Simulation summary

With PBEsol+DMFT, we obtain for intermetallic Ni4Al [Imma, no. 74] a largest lasting moment of a d shell in the paramagnet of 0.166 μB, a largest instantaneous moment of a d shell of 1.011 μB and a mass enhancement of the quasiparticles of 1.735.

With PBEsol+DMFT, we obtain for an iron-on-vanadium substitution in indium orthovanadate-V (sublattice concentration 1/4) a largest lasting moment of a d shell in the paramagnet of 2.825 μB and a largest instantaneous moment of a d shell of 3.096 μB.

Calculations on MnIr4 [I4/m] with PBEsol+DMFT (remark: not the ground state) yield a largest lasting moment of a d shell in the paramagnet of 2.838 μB and a largest instantaneous moment of a d shell of 3.218 μB.

Calculations on intermetallic CaLaCo4 [F-43m, no. 216] with PBEsol+DMFT yield a largest lasting moment of a d shell in the paramagnet of 0.643 μB and a largest instantaneous moment of a d shell of 1.543 μB.

Calculations on the (10-11) surface of intermetallic MnPt2Al4 [R-3m, no. 166] (10.8 Å thick) with PBEsol+DMFT yield a largest lasting moment of a d shell in the paramagnet of 2.577 μB and a largest instantaneous moment of a d shell of 2.959 μB.

Calculations on the (0 0 1) surface of intermetallic Ir2Co5 [C2/m, no. 12] (16.8 Å thick) with PBEsol+DMFT yield a largest lasting moment of a d shell in the paramagnet of 1.147 μB, a largest instantaneous moment of a d shell of 1.773 μB and a mass enhancement of the quasiparticles of 2.029.

With PBEsol+DMFT, we obtain for a silicon-on-germanium substitution in Fe2Pt5Ge (iron platinum germanide) [Pbam, no. 55] (sublattice concentration 1/4) a largest lasting moment of a d shell in the paramagnet of 2.817 μB and a largest instantaneous moment of a d shell of 2.956 μB.

Calculations on Mn3Sb2 (manganese antimonide) [R-3m, no. 166] with PBEsol+DMFT yield a largest lasting moment of a d shell in the paramagnet of 2.159 μB and a largest instantaneous moment of a d shell of 2.755 μB.

With PBEsol+DMFT, we obtain for an iridium-on-cobalt substitution in intermetallic Mn2CoZn [P4mm, no. 99] (sublattice concentration 1/8) a largest lasting moment of a d shell in the paramagnet of 2.099 μB and a largest instantaneous moment of a d shell of 2.776 μB.

With PBEsol+DMFT, we obtain for the (1 0 0) surface of intermetallic IrRhNi2 [I-4m2, no. 119] (5.4 Å thick) a largest lasting moment of a d shell in the paramagnet of 0.303 μB, a largest instantaneous moment of a d shell of 1.275 μB and a mass enhancement of the quasiparticles of 1.552.

With PBEsol+DMFT, we obtain for neutral copper in an interstitial position in Sr2MnSi2O7 [P-421m, no. 113] (48 atoms/cell) a largest lasting moment of a d shell in the paramagnet of 4.831 μB and a largest instantaneous moment of a d shell of 4.848 μB.

With PBEsol+DMFT, we obtain for Fe2AlCd11 [Cm] a largest lasting moment of a d shell in the paramagnet of 1.987 μB, a largest instantaneous moment of a d shell of 2.318 μB and a mass enhancement of the quasiparticles of 3.818.

Calculations on Ni6InSb [P-6m2] with PBEsol+DMFT yield a largest lasting moment of a d shell in the paramagnet of 0.106 μB and a largest instantaneous moment of a d shell of 0.987 μB.

With PBEsol+DMFT, we obtain for a cadmium-on-magnesium substitution (site 2 of 2) in intermetallic Mg2ZrFeRh4 [P4/mmm, no. 123] (sublattice concentration 1/8) a largest lasting moment of a d shell in the paramagnet of 2.978 μB and a largest instantaneous moment of a d shell of 3.100 μB.

Calculations on a neutral niobium-on-bismuth antisite defect in bismuth orthoniobate [I41/a, no. 88] (24 atoms/cell) with PBEsol+DMFT yield a largest lasting moment of a d shell in the paramagnet of 1.765 μB and a largest instantaneous moment of a d shell of 2.051 μB.

Calculations on CrNi3S4 [P-43m] with PBEsol+DMFT yield a largest lasting moment of a d shell in the paramagnet of 0.203 μB and a largest instantaneous moment of a d shell of 1.913 μB.